Crystal; Method; Biaxial misfit strain (positive if stretched) (against fcc (110) at the same volume per atom) [%]
Fe lattice-matched in-plane to an Pd(110) substrate; r2SCAN+rVV10; 8.2